Calculated properties

With r2SCAN+rVV10, we obtain for monoclinic Re₂MoTe₆ [C2/m] (under 2 GPa pressure) a density of electronic states g(E) within roughly 0.2 eV on either side of the Fermi level of 0.525 states/eV per atom.
Calculations on rhombohedral CuCN₂ [R3̄m] (-3% [0001] uniaxial strain) with r2SCAN+D3(BJ) yield a density of electronic states g(E) within roughly 0.2 eV on either side of the Fermi level of 0.464 states/eV per atom and a mean Fermi speed of 4.069 10⁵ m/s.